Calculated properties

1. SiO2 [#9], shear strain of +4.5% between the [010] and [001] directions: HLE17 (remark: doubtful) directional harmonic mean hole mass ⟨1/mh*⟩⁻¹ 2.422 m₀
2. Al3Ga4N4P3 [#44], +4.5% strain along the [010] axis, no transverse cell relaxation: r2SCAN+rVV10 average nearest-neighbor distance ⟨dNN⟩ 2.102 Å, smallest first-neighbour distance of phosphorus 2.297 Å, longest P–neighbour distance in the first coordination sphere 2.327 Å